Simulation summary

[a learned potential, on a structure that the potential relaxed and DFT didn't] Ge1 Ni2 Sc2 [P4/mbm, tetragonal]: mean atomic volume of the structure optimised with a machine-learned potential and not with DFT = 15.57 Å3/atom, MLIP formation energy (MLIP-relaxed structure, no DFT relaxation) = -0.586 eV/atom, MLIP energy above competing phases (MLIP-relaxed structure, no DFT relaxation) = 136 meV atom⁻¹
[DFT (PBE)] Cl1 Os1 Y1 [P4/nmm, tetragonal], no spin: formation energy from the elements = -0.90 eV/atom